DFT results

When NbZr₃N₃(110) (Cmcm) (d_slab = 12.6 Å) is calculated with r²SCAN+SOC, the N(E) within ~0.2 eV of EF is 0.661 states/eV per atom.